When BaSr3Cd4Bi4S2 (Amm2) (at 6 GPa) is calculated with PBEsol (remark: doubtful), the DOS near E_F (about ±0.4 eV) is 0.279 states/eV per atom.
When Y6As5S (C2/m) is calculated with LDA, the DOS near E_F (about ±0.4 eV) is 0.175 states/eV per atom.
When Ag2FeCuSb2O8 (P-4) is calculated with PBEsol (remark: doubtful), the DOS near E_F (about ±0.4 eV) is 0.272 states/eV per atom and the spin polarization ratio near the Fermi energy is -41.05 %.
We ran r2SCAN on Ge3Si2C (P3m1) (+3% strain applied along the [0001] axis) and found that its DOS near E_F (about ±0.4 eV) is 0.134 states/eV per atom, its E_strained − E_unstrained is 11.58 meV/atom and its uniaxial stress (+ tensile, − compressive) is 6.644 GPa.
When SnIn2Se4 (R3m) (R3m order with 10% unlike pairs) is calculated with r2SCAN+rVV10, the DOS near E_F (about ±0.4 eV) is 0.254 states/eV per atom and the total energy minus that of the R-3m configuration in which 40% of pairs are unlike is 11.05 meV/atom.
When Ba4NiBiO8 (Cmmm) is calculated with PBEsol, the DOS near E_F (about ±0.4 eV) is 0.233 states/eV per atom.
When MgZrCoIn (P4/nmm) is calculated with PBEsol, the DOS near E_F (about ±0.4 eV) is 0.371 states/eV per atom and the energy difference ΔE with respect to the F-43m ordered configuration is 103.8 meV/atom.
When La6Bi3PTe2 (C2/m) (lattice parameters set to La6Bi3PSe2 values) is calculated with r2SCAN, the DOS near E_F (about ±0.4 eV) is 0.347 states/eV per atom.
When Hf3SnSe7Te (P3m1) (under biaxial strain of +2.4% in the (0001) plane, other dimensions fixed) is calculated with LDA (remark: doubtful: the average over energy may be far from the value at the Fermi level itself, and can even change the other way), the DOS near E_F (about ±0.4 eV) is 0.157 states/eV per atom.
When HfNb2Ta6C6 (Immm) is calculated with OFR2, the DOS near E_F (about ±0.4 eV) is 0.432 states/eV per atom.
We ran OFR2 on Ti8SiC3 (R-3m) (under biaxial strain of +2.4% in the (10-10) plane) and found that its DOS near E_F (about ±0.4 eV) is 0.730 states/eV per atom.
We ran r2SCAN on AuAgPd6In4 (P3m1) (lattice parameters set to AuAgCu6In4 values) and found that its DOS near E_F (about ±0.4 eV) is 0.320 states/eV per atom.
We ran optB86b-vdW on CoTe (cobalt(II) telluride) (I-4m2) and found that its DOS near E_F (about ±0.4 eV) is 1.199 states/eV per atom.
We ran LDA on SiC (silicon carbide) (Cm) and found that its DOS near E_F (about ±0.4 eV) is 0.170 states/eV per atom.
We ran LAK on TaNbWMo (Cmmm) and found that its DOS near E_F (about ±0.4 eV) is 0.741 states/eV per atom.
When C18H8N4Te2 (C2/m) (under biaxial strain of +1% in the (001) plane) is calculated with r2SCAN+D3(BJ), the DOS near E_F (about ±0.4 eV) is 0.128 states/eV per atom, the E_strained − E_unstrained is 0.224 meV/atom and the average in-plane stress (σ_xx + σ_yy)/2 (tensile > 0) is 0.297 GPa.
We ran OFR2 on Fe2Pd3Au (P4/mmm) (magnetic moments reversed on every other (110) plane) and found that its DOS near E_F (about ±0.4 eV) is 0.924 states/eV per atom and its maximum local spin moment is 3.029 Bohr magnetons.
When W4NiRhAl6 (P-3m1) is calculated with r2SCAN, the DOS near E_F (about ±0.4 eV) is 0.342 states/eV per atom.
We ran PBEsol on MgMnCu4Zn2 (P4/mmm) (under biaxial strain of +3% in the (100) plane) and found that its DOS near E_F (about ±0.4 eV) is 0.369 states/eV per atom, its maximum local spin moment is 3.465 Bohr magnetons, its E_strained − E_unstrained is 13.27 meV/atom and its average in-plane stress (σ_xx + σ_yy)/2 (tensile > 0) is 5.341 GPa.
When ordered Sr1.5Ca1.5Zn (Pmm2) is calculated with BEEF-vdW, the DOS near E_F (about ±0.4 eV) is 0.998 states/eV per atom.
When Ta6NbWC4N4 (Fmm2) (+2% strain applied along the [010] axis) is calculated with r2SCAN, the DOS near E_F (about ±0.4 eV) is 0.426 states/eV per atom, the E_strained − E_unstrained is 6.726 meV/atom and the uniaxial stress (+ tensile, − compressive) is 9.711 GPa.
We ran r2SCAN+rVV10 on Ta8Ru3Cu5 (P4mm) and found that its DOS near E_F (about ±0.4 eV) is 0.488 states/eV per atom.
When PuTl3 (Pm-3m) is calculated with TM, the DOS near E_F (about ±0.4 eV) is 1.792 states/eV per atom and the maximum local spin moment is 5.497 Bohr magnetons.
When V2GeO6 (C2/m) (ferromagnetic) is calculated with WC (remark: doubtful: the average over energy may be far from the value at the Fermi level itself, and can even change the other way), the DOS near E_F (about ±0.4 eV) is 0.528 states/eV per atom.